Computed values

monoclinic Sc4N2Se3 (C2/m) / PBEsol / electron effective mass m*: 0.65 m_0
delafossite CuAlO2 (R-3m) / r²SCAN / electron effective mass m*: 0.72 m_0
trigonal Ti3Si5C8 (P3m1) / MGGAC / electron effective mass m*: 1.44 m_0
rhombohedral NaCdCl3 (R-3) / HLE17 / electron effective mass m*: 0.58 m_0
tetragonal K3Na2AuO2Te (P-4m2), (001) in-plane biaxial strain of +2% / HLE17 / electron effective mass m*: 0.65 m_0
monoclinic KScS2 (C2) / PBEsol (remark: doubtful) / electron effective mass m*: 2.43 m_0
monoclinic Ca2Ge4Se3S3 (P2/m), at the lattice parameters of Ca2Sn4Se3S3 / PBEsol / electron effective mass m*: 0.21 m_0
orthorhombic Mg3CdO4 (Cmmm) / LDA+U / electron effective mass m*: 0.27 m_0